Calculated properties

| formula | symmetry | system | functional | remark | result | observed |
|---|---|---|---|---|---|---|
| CdSiNSb | P3m1, No. 156 | ε_[1$\bar{1}$00] = +0.75%, uniaxial | DFT (PBE) | - | atomic volume 21.8 Å3/atom | - |
| FeIr3Sn4 | R3 | +2.4% biaxial strain in the (0001) plane | MACE-MPA-0 (machine-learned potential) | not the ground state | atomic volume 17.6 Å3/atom | - |
| HfSnI$_{8}$ | P2, No. 3 | - | PBE+D3(BJ) | - | ρ$_{calc}$ 5.445 g/cm³; mean NN distance 2.797 Å; lattice parameter a 7.041 Å; cell parameter along the b axis 8.358 Å; c 7.139 Å; angle between the a and c axes of the conventional cell 107.7 deg | - |
| AlN | F-43m | +0.8% biaxial strain in the (110) plane | DFT (PBE) | - | ρ$_{calc}$ 3.155 g/cm³; mean NN distance 1.910 Å; minimum distance from N to its nearest neighbors 1.910 Å; longest N–neighbour distance in the first coordination sphere 1.917 Å; perpendicular strain ε$_{⊥}$ along the (110) normal -0.360 % | unstrained AlN (wurtzite, P63mc): density 3230 kg/m³ (300 K) |
| InAlO$_{3}$ | P6$_{3}$/mmc, No. 194 | +1% equibiaxial strain in (0001) | DFT (PBEsol) | - | perpendicular strain ε$_{⊥}$ along the (0001) normal -0.881 % | - |
| IrCo$_{2}$ | Immm, No. 71 | +4.5% equibiaxial strain in (010) | revPBE | - | electronic DOS in a window of about ±0.4 eV centered on the Fermi energy 1.514 states/eV per atom; highest spin moment of any atom 1.536 Bohr magnetons | - |
| Sc$_{2}$PI$_{3}$ | P4/mmm, No. 123 | - | revPBE | - | electronic DOS in a window of about ±0.2 eV centered on the Fermi energy 0.457 states/eV per atom | - |
| TaCrN$_{2}$ | P$\bar{6}$m2, No. 187 | - | DFT (PBE) | - | formation energy -0.68 eV/atom | - |
| NiAs-type aluminium arsenide | P6$_{3}$/mmc, No. 194 | - | CHGNet 0.3.0 (machine-learned potential) | - | energy relative to zinc blende 210.9 meV per atom | - |
| NbSnS2 | P63/mmc | - | DFT (PBEsol) | - | calculated bandgap energy 0.00 eV | - |
| TaReSe$_{3}$Te | P3m1, No. 156 | - | DFT (PBEsol) | - | electronic DOS in a window of about ±0.2 eV centered on the Fermi energy 0.839 states/eV per atom | - |
| Ge$_{3}$N$_{2}$P$_{2}$ | Pm, No. 6 | - | DFT (PBE) | - | minimum distance from P to its nearest neighbors 2.242 Å; longest P–neighbour distance in the first coordination sphere 2.620 Å | - |
| SbSe$_{2}$F | P4$_{2}$/mmc, No. 131 | - | SevenNet-0 (machine-learned potential) | - | formation energy -0.27 eV/atom | - |
| GaAlBAs$_{3}$ | Cm, No. 8 | - | rev-vdW-DF2 | - | mean radius of the first coordination shell around the arsenic site 2.303 Å | - |
| ZrAl | Pm$\bar{3}$m, No. 221 | - | CHGNet 0.3.0 (machine-learned potential) | - | atomic volume 19.5 Å3/atom | - |
| HfSnSSe$_{3}$ | P3m1, No. 156 | -1.5% equibiaxial strain in (0001) | PET-OMAD-S+D3(BJ) (machine-learned potential) | - | E$_{strained}$ − E$_{unstrained}$ 4.520 meV per atom; mean in-plane stress σ$_{∥}$ (positive = tensile) -2.193 GPa | - |
| BiNbSe$_{4}$ | P2/m, No. 10 | +4.5% biaxial strain in (100), no Poisson relaxation | PBE+D3(BJ) | - | electronic DOS in a window of about ±0.2 eV centered on the Fermi energy 0.216 states/eV per atom; E$_{strained}$ − E$_{unstrained}$ 35.71 meV per atom; mean in-plane stress σ$_{∥}$ (positive = tensile) 4.777 GPa | - |
| Li3As | P63/mmc | on the lattice of Li3P | DFT (PBEsol) | doubtful | mean NN distance 2.466 Å | - |
| VNbO$_{4}$ | Cmmm, No. 65 | ε_[100] = -1%, uniaxial | DFT (PBEsol) | - | calculated bandgap energy 0.00 eV | - |
| Ti4CdAlC2 | P-6m2 | - | DFT (PBEsol) | - | calculated bandgap energy 0.00 eV | - |
| YVS$_{6}$ | - | two-dimensional structure, in-plane strain: +2.4%, biaxial | DFT (PBEsol) | doubtful | WF 5.92 eV | - |
| elemental selenium | P3$_{1}$21, No. 152 | -3% equibiaxial strain in (0001) | PBEsol+D3(BJ) | - | E$_{strained}$ − E$_{unstrained}$ 8.530 meV per atom; mean in-plane stress σ$_{∥}$ (positive = tensile) -1.919 GPa | - |
| ordered PbGe$_{0.5}$Si$_{2.5}$ | Cmm2, No. 35 | under uniaxial strain of +1.6% in the [001] direction, other dimensions fixed | DFT (PBEsol) | - | calculated bandgap energy 0.00 eV | - |
| In$_{2}$AgZn | Fm$\bar{3}$m, No. 225 | - | DFT (PBE) | without LO-TO splitting | highest-frequency Γ mode without LO–TO splitting 90 1/cm | - |
| Zr$_{3}$Sn$_{3}$N$_{8}$ | R$\bar{3}$m, No. 166 | - | DFT (PBE) | - | conduction-band effective mass 0.43 m_e | - |
| B5N2P3 | Imm2 | +3% biaxial strain in the (010) plane | DFT (PBE) | - | atomic volume 9.8 Å3/atom | - |
| PbFe$_{2}$SnO$_{6}$ | R3, No. 146 | - | mBJ | - | calculated bandgap energy 1.66 eV | - |
| LiSb$_{2}$ | Cmcm, No. 63 | +0.75% equibiaxial strain in (100) | DFT (PBEsol) | - | calculated bandgap energy 0.00 eV | - |
| Na2Si2O5 | P4/mmm | +1% biaxial strain in the (100) plane, other dimensions held | DFT (PBE) | - | calculated smallest direct gap 2.483 eV | - |
| Cs3CuO | P63/mmc | -1% uniaxial strain along [1-100] | HSE06 hybrid DFT | - | calculated bandgap energy 2.42 eV | - |
| Pt$_{6}$Ge$_{2}$Si | P$\bar{6}$2m, No. 189 | ε_[1$\bar{1}$00] = -1%, uniaxial | r2SCAN meta-GGA | - | electronic DOS in a window of about ±0.2 eV centered on the Fermi energy 0.192 states/eV per atom | - |
| CdMnS$_{2}$ | Cm, No. 8 | - | DFT-LDA | - | conduction-band effective mass 0.24 m_e | - |